Simulation summary

| formula | space group | system | method | remark | energy of substitution [eV] |
|---|---|---|---|---|---|
| Ti3CN2 | P-1 | F substituting for N (site 3 of 3), 1 in 12 | PBEsol | - | -0.57 |
| La4Bi3 | I-43d | Y substituting for La, 1 in 16 | PBE | - | 0.34 |
| Co | Fm-3m | Cu substituting for Co, 1 in 27 | PBE | - | 0.37 |
| ZnCdMg2S4 | R3m | Sb_S (next to 1 Mg and 3 Zn), 1 out of 16 | WC | doubtful: it includes the strain energy of another functional's geometry | 3.15 |
| CoMnSrAs2 | I-4m2 | Fe_Mn, 1 out of 5 | SevenNet-0 (machine-learned potential) | - | -0.01 |
| MoLiC2 | R-3m | W_Mo, 1 out of 7 | SevenNet-0 (machine-learned potential) | - | 0.17 |
| Al4RuMo | Cmmm | Zn_Al (next to 9 Al, 2 Mo and 3 Ru), 1 out of 24 | RPBE | doubtful: it includes the strain energy of another functional's geometry | 0.93 |
| HgCd2S2Te | P3m1 | Cl_S (next to 3 Cd and 1 Hg), 1 out of 8 | PBE+D3(BJ) | doubtful: it includes the strain energy of another functional's geometry | 0.27 |